Simulation summary

compound & space group & system & theory & result \\
\hline
Cu₇Ni₃ & No. 12 & +3% biaxial strain in the (010) plane & GGA-PBEsol & density of states within about 0.2 eV of the Fermi level 0.639 states/eV per atom; energy relative to the unstrained cell 8.360 meV/atom; mean in-plane stress, positive in tension 3.587 GPa \\
ditantalum boride & No. 140 & +4.5% biaxial strain in the (001) plane & r2SCAN-L & density of states within about 0.2 eV of the Fermi level 0.519 states/eV per atom; energy relative to the unstrained cell 78.55 meV/atom; mean in-plane stress, positive in tension 19.91 GPa \\
Ti4C2SnPb & P2/m & - & r2SCAN+SOC & density of states within about 0.2 eV of the Fermi level 0.604 states/eV per atom \\
Co₅Ir₄Ni & No. 187 & - & r²SCAN & density of states within about 0.2 eV of the Fermi level 0.979 states/eV per atom; spin polarisation near the Fermi level -17.07 %; largest spin moment on one atom 2.050 μB \\